NbNi2Te3 (space group P21/m) by r²SCAN+rVV10 => absorption of a small sphere in water (400 to 700 nm) 13 μm²/μm³, absorption of a small sphere in water (700 to 1350 nm) 4.5 μm²/μm³
Ba3Pd2In3 (space group Cmcm) by r2SCAN meta-GGA => absorption of a small sphere in water (400 to 700 nm) 27 μm²/μm³, absorption of a small sphere in water (700 to 1350 nm) 7.3 μm²/μm³